- CoFe<sub>4</sub> (I4/mmm, tetragonal): OFR2 V/N 11 A^3/atom
- HfTi3As2 (I4mm): DFT-r2SCAN formation energy from the elements -1.0 eV/atom
- HfSi2O6 (C2/c): G0W0@r2SCAN, before the exciton calculated G₀W₀ quasiparticle gap (excitonic effects neglected) 8.98 eV
- Ba<sub>4</sub>Sb<sub>3</sub> (I-43d, cubic): r2SCAN+rVV10 net magnetic moment μ 0.0 μB/atom
- Zr<sub>3</sub>MgO (Cmcm, orthorhombic), point defect Cl<sub>i</sub>: DFT-r2SCAN binding energy of an extra chlorine atom to the host lattice 0.78 eV, relaxation volume of one Cl interstitial 17.4 Å³, change in total magnetic moment of the cell on adding one Cl atom 0.00 μ_B
- AgPTe (Pnma), (011) surface: DFT-r2SCAN E<sub>vac</sub> − E<sub>F</sub> 5.2 eV
- CdHgMg<sub>2</sub>S<sub>4</sub> (P-4m2, tetragonal), point defect V<sub>Cd</sub><sup>0</sup>, Cd-rich regime: r2SCAN+rVV10 E<sub>f</sub> 4.7 eV
- Ni<sub>2</sub>GeSi (P2<sub>1</sub>/m, monoclinic): the RPA on formation and cohesion (on r2SCAN's orbitals) RPA formation energy -0.31 eV/atom, RPA cohesive energy 4.52 eV/atom
- SrAu2GeSe4 (C2221): r2SCAN+rVV10 calculated band gap E<sub>g</sub> 0.7 eV
- HgMg<sub>2</sub>S<sub>3</sub> (Fdd2, orthorhombic): DFT-r2SCAN calculated E<sub>g</sub>^dir 2.20 eV
- ScPdZn (Cmcm): DFT-r2SCAN volumetric mass density 7.04 g cm⁻³, energy above the convex hull of competing phases -42 meV/atom, cohesive energy 3.94 eV/atom, total density of states (TDOS) at E<sub>F</sub> 0.53 per eV per atom
- ZnTi<sub>6</sub>Sb(221) slab (Pm-3, cubic): DFT-PBEsol E<sub>vac</sub> − E<sub>F</sub> 3.8 eV